Simulation summary

Crystal & Space group & System & Method & Remark & in-plane (⊥ c) lattice thermal conductivity at room temperature [W/mK] & κL ∥ c at room temperature [W/mK] \\
\hline
4H-SiC & P63mc & Zn on C's site, 4H polytype, hexagonal (h) C site, neutral, 2 unpaired electrons, 1e20 defects/cm³ & PBEsol (partly with r2SCAN force constants) + T-matrix and Boltzmann transport & the same calculation in r2SCAN missed its lab check; leaves out scattering by the defect's spin or reorientation; may not be converged in the phonon mesh; from a small supercell, whose images affect the defect strongly; sensitive to a small gap between the defect's levels & 121 & 111 \\